- GaAlO3 (R3c), at 2.5 GPa: DFT-PBEsol orientationally averaged effective hole mass (harmonic average) 1.495 m_e